Formula  Case  Functional  Remark  ε(+2/+1) − E_VBM, GaAs [eV]
vacant oxygen site near the boundary between the HfO2 overlayer and gallium-terminated GaAs(001)  4.4 Å into the amorphous HfO2 from interface 2, the lower cation-terminated (001) face of GaAs against HfO2, at a site bonded to 3 Hf  HISS  one site in one model; one charge is only metastable; a lower structure may be missing; the same calculation in HSE06 missed its lab check  1.77
vacant oxygen site near the boundary between the Al2O3 overlayer and gallium-terminated GaAs(001)  1.3 Å into the amorphous Al2O3 from interface 2, the lower cation-terminated (001) face of GaAs against Al2O3, at a site bonded to 2 Al + 1 Ga  r²SCAN  one site in one model; not converged with the cell's size; a lower structure may be missing; the same calculation in HSE06 missed its lab check  0.38